Calculated properties

| compound | symmetry | functional | bulk modulus B [GPa] |
|---|---|---|---|
| TlAgTe | P21/m | r²SCAN+rVV10 | 31 |
| CrCoB2 | Pmmn | GGA-PBE | 301 |
| Rb2Pd3S4 | Fddd | r²SCAN+rVV10 | 31 |
| Ca2AuZnGe2 | Pmc21 | r2SCAN meta-GGA | 68 |